Calculated properties

## tetragonal NaCuSe [P4/nmm]
PET-OMat-S (machine-learned potential) results
modulus of rigidity (Hill average): 19.94 GPa
Hill-averaged Young's modulus: 51.55 GPa
elastic stiffness constant C11: 84.05 GPa
elastic stiffness constant C12: 17.27 GPa
elastic stiffness constant C13: 27.48 GPa
elastic stiffness constant C33: 61.46 GPa

## rhombohedral Pb2CGe [R3m]
PET-OMAD-S (machine-learned potential) results
modulus of rigidity (Hill average): 18.28 GPa
Hill-averaged Young's modulus: 48.97 GPa
elastic stiffness constant C11: 70.89 GPa
elastic stiffness constant C12: 37.20 GPa
elastic stiffness constant C13: 38.48 GPa
elastic stiffness constant C33: 90.26 GPa

## monoclinic ordered Sc0.8Ga0.2N [C2/m]
PET-MAD-S 1.6 (machine-learned potential) results
modulus of rigidity (Hill average): 142.5 GPa
Hill-averaged Young's modulus: 346.5 GPa
VRH Poisson's ratio: 0.216
longitudinal sound velocity vl (polycrystalline): 9.008 km/s
shear sound speed (polycrystalline): 5.421 km/s
Debye temperature (elastic): 803.9 K

## trigonal Zn3H4O5 [P-3m1]
rev-vdW-DF2 results
modulus of rigidity (Hill average): 30.39 GPa
Hill-averaged Young's modulus: 78.86 GPa
elastic stiffness constant C11: 156.0 GPa
elastic stiffness constant C12: 82.01 GPa
elastic stiffness constant C13: 21.89 GPa